Computed values

Q: What does r2SCAN meta-GGA give for PdAl3 (P21/m)?
A: The ħω_p (intraband, unscreened) is 5.44 eV, the lowest unscreened intraband plasma energy over electric-field directions is 4.29 eV, the energy of the lowest plasmon mode is 17.35 eV, the localized surface plasmon resonance quality factor −ε_1/ε_2 at 633 nm is 0.28, the solar absorptance α_s (opaque) is 31 % and the visible light transmittance of a 10 nm film is 15 %.

Task: estimate the r2SCAN meta-GGA result for tetragonal Pd7SnSb2As2 (I4/mmm).
Answer: ħω_p (intraband, unscreened) 4.41 eV, lowest unscreened intraband plasma energy over electric-field directions 1.21 eV, energy of the lowest plasmon mode 14.70 eV, localized surface plasmon resonance quality factor −ε_1/ε_2 at 633 nm 0.58, solar absorptance α_s (opaque) 32 % and visible light transmittance of a 10 nm film 21 %

Task: estimate the r2SCAN meta-GGA result for tetragonal nickel arsenide Ni3As (I-4).
Answer: ħω_p (intraband, unscreened) 2.48 eV, lowest unscreened intraband plasma energy over electric-field directions 1.99 eV, energy of the lowest plasmon mode 20.08 eV, localized surface plasmon resonance quality factor −ε_1/ε_2 at 633 nm 0.16, solar absorptance α_s (opaque) 42 % and visible light transmittance of a 10 nm film 27 %

Q: What does r2SCAN meta-GGA give for trigonal titanium tantalum aluminum carbide TiTaAlC (P-3m1)?
A: The ħω_p (intraband, unscreened) is 3.41 eV, the lowest unscreened intraband plasma energy over electric-field directions is 1.53 eV, the energy of the lowest plasmon mode is 19.52 eV, the solar absorptance α_s (opaque) is 48 %, the visible light transmittance of a 10 nm film is 31 % and the hyperbolic bandwidth is 0.00 eV.

Task: estimate the r2SCAN meta-GGA result for CaTi2N3 (Immm).
Answer: ħω_p (intraband, unscreened) 2.89 eV, lowest unscreened intraband plasma energy over electric-field directions 2.48 eV, energy of the lowest plasmon mode 12.62 eV, interband absorption onset energy 0.33 eV, solar absorptance α_s (opaque) 67 % and visible light transmittance of a 10 nm film 58 %

Task: estimate the r2SCAN meta-GGA result for Ag9Au2Sb (P4/mmm).
Answer: ħω_p (intraband, unscreened) 6.71 eV, lowest unscreened intraband plasma energy over electric-field directions 6.55 eV, localized surface plasmon resonance quality factor −ε_1/ε_2 at 633 nm 2.3, solar absorptance α_s (opaque) 21 %, visible light transmittance of a 10 nm film 42 % and hyperbolic bandwidth 0.00 eV

Q: What does r2SCAN meta-GGA give for tetragonal yttrium scandium phosphide YScP2 (P4/mmm)?
A: The ħω_p (intraband, unscreened) is 2.02 eV, the lowest unscreened intraband plasma energy over electric-field directions is 1.95 eV, the energy of the lowest plasmon mode is 0.54 eV, the width of the transparent region above the plasmon frequency is 0.00 eV, the solar absorptance α_s (opaque) is 60 % and the visible light transmittance of a 10 nm film is 35 %.

Task: estimate the r2SCAN meta-GGA result for tetragonal calcium nickel ruthenium arsenide CaNiRuAs2 (I-4m2).
Answer: ħω_p (intraband, unscreened) 3.54 eV, lowest unscreened intraband plasma energy over electric-field directions 3.14 eV, energy of the lowest plasmon mode 17.94 eV, localized surface plasmon resonance quality factor −ε_1/ε_2 at 633 nm 0.01, solar absorptance α_s (opaque) 46 % and visible light transmittance of a 10 nm film 32 %

Task: estimate the r2SCAN meta-GGA result for orthorhombic yttrium cobalt carbide YCoC2 (Cmcm).
Answer: ħω_p (intraband, unscreened) 1.93 eV, lowest unscreened intraband plasma energy over electric-field directions 1.36 eV, energy of the lowest plasmon mode 14.87 eV, solar absorptance α_s (opaque) 52 %, visible light transmittance of a 10 nm film 28 % and hyperbolic bandwidth 0.00 eV

Task: estimate the r2SCAN meta-GGA result for tetragonal intermetallic Zr5Mo (P4/mmm).
Answer: ħω_p (intraband, unscreened) 4.92 eV, lowest unscreened intraband plasma energy over electric-field directions 3.44 eV, energy of the lowest plasmon mode 16.33 eV, localized surface plasmon resonance quality factor −ε_1/ε_2 at 633 nm 0.24, solar absorptance α_s (opaque) 36 % and visible light transmittance of a 10 nm film 29 %

Task: estimate the r2SCAN meta-GGA result for HfPdAl (P-62c).
Answer: ħω_p (intraband, unscreened) 2.05 eV, lowest unscreened intraband plasma energy over electric-field directions 1.22 eV, energy of the lowest plasmon mode 16.25 eV, solar absorptance α_s (opaque) 44 %, visible light transmittance of a 10 nm film 18 % and hyperbolic bandwidth 0.00 eV

Task: estimate the r2SCAN meta-GGA result for tetragonal lanthanum nickel indium silicide La2Ni3InSi4 (P-4m2).
Answer: ħω_p (intraband, unscreened) 4.05 eV, lowest unscreened intraband plasma energy over electric-field directions 2.20 eV, energy of the lowest plasmon mode 15.15 eV, solar absorptance α_s (opaque) 48 %, visible light transmittance of a 10 nm film 27 % and hyperbolic bandwidth 0.00 eV